Task: estimate the harmonic transition-state theory on r²SCAN+rVV10//rev-vdW-DF2 result for the reaction Al(CH3)3* → Al(CH3)2* + CH3* on Al/Ir-terminated IrAl(110) precovered with 2.9 PF3 per nm² (1.02 nm² cell) (remark: the same calculation in rev-vdW-DF2 missed its lab check on clean surfaces' barriers; a bond is so stretched that an adsorbate may be little more than its pieces; an adsorbed state may be short-lived; no saddle, as the path falls straight to the products).
Answer: lg(k_fwd/s⁻¹) at 200 °C 13.0, lg(k_fwd/s⁻¹) at 300 °C 13.1 and lg(k_fwd/s⁻¹) at 400 °C 13.1

Task: estimate the r²SCAN+rVV10 result for a T-phase (P4mm) PbTiO3 (001) layer between two grounded Ag (001) contacts (16 cation planes thick, ending in TiO2 below and PbO above, fcc Ag strained to fit the film, abrupt single-domain model, polarized toward the top interface) (remark: the same calculation in HSE06 missed its lab check; the electrode is strained by up to 5.0%; sensitive to the k-mesh; a band edge is near the Fermi level in r2SCAN+rVV10, so carriers may spill into the film).
Answer: conduction-band offset from the electrode Fermi level (P away from the interface) 1.10 eV, electron barrier height for polarization directed toward the interface 0.18 eV, φBp at the interface where P points from the electrode into the film 0.90 eV and p-type Schottky barrier with polarisation pointing towards the interface 1.82 eV

Task: estimate the r²SCAN result for Si:Pb (Fd-3m, [Pb] = 3.9×10²⁰ cm⁻³, 0.781% of Si sites) (periodic array of neutral dopants, at the undoped r2SCAN lattice, site symmetry -43m) (remark: not checked against measurements).
Answer: average Pb nearest-neighbor distance 2.567 Å, Pb off-center displacement 0.00 Å and average nearest-neighbor distance of the replaced atom in the undoped crystal 2.357 Å

Task: estimate the r²SCAN result for the W–N complex (WHf–NO) in ordered Hf0.5Zr0.5O2 (Pc, no. 7) (polar orthorhombic phase, Hf and Zr in alternate (001) planes, charge +3, at a 3-fold site of O, C1 symmetry, atom: the defect's N, with 1 O, 1 W and 1 Zr as neighbours) (remark: the structure may be metastable in r2SCAN).
Answer: largest eigenvalue of the on-site force-constant matrix (all other atoms held fixed) 38.4 eV/Å², self-force constant along the middle principal axis with the rest of the lattice frozen 19.2 eV/Å² and on-site force constant along the softest direction (all other atoms fixed) 7.73 eV/Å²

Task: estimate the HISS result for S at a substitutional site (SC) in diamond (carbon) (net spin 0 μB at charge 0 and 1 μB at charge -1) (remark: such barriers missed their lab check, and real ones can be far lower).
Answer: classical thermal barrier for electron capture from the 1D configuration-coordinate model, starting charge state 0 0.01 eV and Marcus barrier height for electron trapping at the defect with charge 0 0.01 eV

Q: What does ωB97M-V//ωB97X-D3(BJ) give for the reactant complex of the gas-phase abstraction Cu(P(CH3)3)Cp + Cl → Cu(P(CH2)(CH3)2)Cp + HCl (doublet) (remark: not checked against measurements)?
A: The enthalpy minus the summed enthalpies of the isolated reactants, all at 298 K is -224.0 kJ mol⁻¹.

Q: What does r²SCAN give for Ag migration by the interstitial mechanism in α-quartz GeO2 (P3121) (path: the lowest for long-range travel along one line, charge +1) (remark: not checked against measurements)?
A: The Em(ΔV/V0 = -1.5%, hydrostatic strain) is 0.161 eV, the Em(ΔV/V0 = +1.5%, hydrostatic strain) is 0.133 eV, the migration barrier Em (ε_biaxial = -2%, (001) plane) is 0.190 eV, the migration barrier Em (ε_biaxial = +2%, (001) plane) is 0.099 eV, the migration energy at -1% strain under uniaxial stress along [100], most favorable orientation is 0.177 eV and the migration energy at +1% strain under uniaxial stress along [100], most favorable orientation is 0.113 eV.

Task: estimate the r²SCAN with half a core hole result for an O atom (neighbours Ga at 1.84 Å (which has 4 O), Ga at 1.88 Å (4 O), Ga at 1.92 Å (5 O); 1.85 Å from the defect) at an O vacancy (charge +2; the missing O was bonded to 2 Ga and 1 Zn; nearest metals Ga at 1.9 Å, Ga at 2.2 Å, Zn at 2.5 Å, Ga at 3.4 Å and Ga at 3.5 Å) in amorphous Ga-Zn oxide (Ga:Zn = 2:1) (remark: such values missed their lab check; a learned potential made the glass).
Answer: E_onset(with defect) − E_onset(without defect) for the same atom's O K-edge absorption 0.37 eV and O K-edge XAS centroid shift vs. the same atom in the defect-free structure -0.06 eV

Task: estimate the DD-r²SCAN result for Zn-site Sb (SbZn) in zinc(II) oxide (net spin 0 μB at charge +3 and 1 μB at charge +2, in a metastable form at charge +3) (remark: one charge is never the lowest (negative U); such values missed their lab check).
Answer: vertical optical transition energy for electron ionization at q = +2 2.81 eV and vertical emission energy for recombination of a valence band hole with the defect in charge state +2 0.54 eV

Task: estimate the PBEsol on r²SCAN geometries result for iron impurity atoms dissolved in tungsten (Pm-3n, no. 223) (remark: the same calculation in r2SCAN missed its lab check on differences between solutes).
Answer: equilibrium vacancy-mechanism diffusion activation energy Q, measured from its lowest-energy site 6.56 eV

Q: What does PBEsol on HSE06 geometries give for the Ti–N complex (TiHf–NO) in baddeleyite-type hafnium dioxide (charge +2, spin 1/2, on the O site with 3 Hf at a mean 2.08 Å, about C1 symmetry)?
A: The total net spin on hafnium atoms is 0.03 electrons, the total net spin on nitrogen atoms is 0.70 electrons, the total net spin on oxygen atoms is 0.29 electrons and the total net spin on titanium atoms is -0.03 electrons.

Q: What does r²SCAN give for an ordered alloy with Mn substituting for 1 of 16 Mo atoms in molybdenum (Im-3m, no. 229) (neutral Mo15Mn cell of symmetry Pm-3m, in tension along [100], other stresses relaxed)?
A: The μ_tot (per 16-atom cell, 0% tensile strain) is 2.49 Bohr magnetons, the μ_tot (per 16-atom cell, 1% tensile strain) is 2.5 Bohr magnetons, the μ_tot (per 16-atom cell, 2.5% tensile strain) is 2.54 Bohr magnetons, the μ_tot (per 16-atom cell, 5% tensile strain) is 2.63 Bohr magnetons, the μ_tot (per 16-atom cell, 7.5% tensile strain) is 2.78 Bohr magnetons and the μ_tot (per 16-atom cell, 10% tensile strain) is 2.92 Bohr magnetons.

Task: estimate the ωB97M-V/SMD//B3LYP-D4 result for hydrolytic cleavage of the Si-O linkage of Si(CF3)(OH)2-OSiH3 in neutral water (cluster model, low-k film or silane monolayer) (3 further explicit waters, in pure water, associative path) (remark: this method missed its lab check).
Answer: largest free energy barrier at 25 °C measured from the reactants or any preceding minimum 42.2 kJ mol⁻¹ and lg(k/s⁻¹) per bond from Eyring theory in pure H2O at 25 °C 5.4

Q: What does PBEsol on r²SCAN geometries give for Y on Nb's site in Nb2N (P-31m) (remark: not checked against measurements)?
A: The dissolution energy of Y with elemental bulk Y and Nb as reference states is 0.54 eV.

Task: estimate the optB88-vdW//rev-vdW-DF2 result for the reaction 2 Ti(N(CH3)2)2Cl2(g) + 4 SiH2I2(g) → TiSi2(s) + TiCl4(g) + 2 SiI4(g) + 4 CH3NCH2(g) + 6 H2(g) (remark: this method missed its lab check, putting depositions too far uphill).
Answer: ΔE_elec of reaction 5.95 eV, ΔG at 200 °C with each gas at 1 bar 1.28 eV, ΔG at 300 °C with each gas at 1 bar 0.48 eV and ΔG at 400 °C with each gas at 1 bar -0.33 eV

Q: What does r²SCAN give for an isolated 0.39 nm thick (111) slab of tantalum monocarbide (Fm-3m, no. 225) (3 atomic layers, both faces Ta-terminated)?
A: The N(EF) is 0.736 states/(eV atom).

Q: What does HSE06-D3(BJ)//r²SCAN+rVV10 give for the reaction Cu* + Cl* + 2 NH3(g) → Cu vacancy + CuCl(NH3)2(g) at a top Cu atom (originally bonded to 3 Cl) on CuCl(110) surface (1.60 nm² cell) (remark: not checked against measurements; the whole slab distorted, so it may not be the real surface)?
A: The overall energy of reaction per atom etched is 0.86 eV.

Task: estimate the GGA-PBEsol result for Ag_5 cluster on the clean RuO2(110) surface (lowest heaped or upright form) (remark: the slab's magnetism may be an artefact).
Answer: shortest Ag-Ag bond length in the cluster 2.65 Å, distance to the nearest surface O atom 2.13 Å, Q_Bader of the cluster 1.15 e, Hirshfeld net spin population N↑ − N↓ of the cluster 0.0 Bohr magnetons and adhesion energy relative to the free cluster frozen in its supported geometry (positive = bound) 5.52 eV

Task: estimate the harmonic transition-state theory on optB88-vdW//rev-vdW-DF2 result for the reaction Ru(acac)3* + O* → Ru(CH3C(O)CHC(CH2)O)(acac)2* + OH* on Ru(10-15) precovered with 5.9 O per nm² (1.69 nm² cell, acac: acetylacetonate) (remark: the same calculation in rev-vdW-DF2 missed its lab check on clean surfaces' barriers; the layer rearranges into a higher form than its reference, and a lower one may exist; the search may have missed a lower arrangement of the layer; may be too fast, as any rise to the separated fragments isn't counted).
Answer: 200 °C forward rate constant per site at unit coverages, log10(k/s⁻¹) 1.3, 300 °C forward rate constant per site at unit coverages, log10(k/s⁻¹) 3.3 and 400 °C forward rate constant per site at unit coverages, log10(k/s⁻¹) 4.7

Task: estimate the HISS result for N on O's site near the interface of amorphous HfO2 on amorphous InGaZn4O7 (0.7 Å into the amorphous HfO2 from interface 2, at a site bonded to 3 Hf, Fermi level at the VBM of amorphous InGaZn4O7, against N2 molecules and O2 molecules) (remark: one site in one model; not checked against measurements).
Answer: defect formation energy E_f for q = 0 5.45 eV and defect formation energy E_f for q = -1 8.23 eV

Q: What does r²SCAN give for an H atom (neighbours Zn at 1.67 Å (which has 3 O), In at 1.87 Å (5 O); nearest O at 2.31 and 2.60 Å) at an O vacancy with one H 4.0 Å away (charge -1; as H on metal; the missing O was bonded to 2 In and 2 Zn; the metals nearest to the vacant site are In at 1.3 Å, In at 1.7 Å, In at 2.8 Å, Zn at 3.8 Å and Ga at 3.8 Å) in amorphous In-Ga-Zn-O (In:Ga:Zn = 3:1:2) (remark: such values missed their lab check, which had only other elements; a learned potential made the glass; metals trap two of the electrons, and in HSE06 such forms are almost never as stable as charge +1)?
A: The ²H NMR quadrupolar coupling parameter C_Q is 0.076 MHz and the quadrupole asymmetry parameter η is 0.15.

Q: What does HSE06-D3(BJ) on r²SCAN+rVV10 geometries give for a bilayer of PtSSe (S-Pt-Se from the bottom) on PtSSe (Se-Pt-S from the bottom) midway between AcB CbA and AcB AcB stacking (sites lettered from the bottom, anions in capitals) (remark: not checked against measurements; sensitive to the layer spacing, which this method didn't relax)?
A: The E_rel (reference: AcB CbA stacking) is 2.65 meV per unit cell.

Q: What does ωB97M-V/SMD//B3LYP-D4 give for the aqueous oxidation of the Si-H bond of SiF3-H by peracetic acid with HF (3 further explicit waters, etchant at 1 mol/L, its parts already together, multistep oxidation) (remark: this method missed its lab check)?
A: The largest free energy barrier at 25 °C measured from the reactants or any preceding on- or off-pathway minimum is 74.8 kJ mol⁻¹ and the log₁₀(k_TST/s⁻¹) per bond (25 °C, [preassociated etchant] = 1 M) is -0.3.

Task: estimate the RPBE//rev-vdW-DF2 result for the reaction NH3* + O* → NH2* + OH* on Al/Ru-terminated RuAl(110) (remark: not checked against measurements).
Answer: reaction energy with each species adsorbed separately 0.47 eV